DFT results

formula	symmetry	method	D(E) averaged from about 0.2 eV below to about 0.2 eV above EF [states/eV per atom]
Mg2Zn2Al	P4/mbm	N12	0.372